Computed values

adsorbed Ni atom on the Si-terminated (111) surface of NiSi2 carrying 15.6 preadsorbed Si per nm², in-plane cell area 1.15 nm²
functional: rev-vdW-DF2
shortest Ni–Si bond length between adsorbate and surface: 2.28 Å